Computed values

| Crystal | Space group | Functional | Remark | top zone-centre optical mode [cm^-1] |
|---|---|---|---|---|
| NiAgCu₂ | #11 | EAM (force field) | without LO-TO splitting | 253 |
| Bi₃SbSe₂Te₄ | #8 | PET-MAD-S 1.6 (machine-learned potential) | without LO-TO splitting | 172 |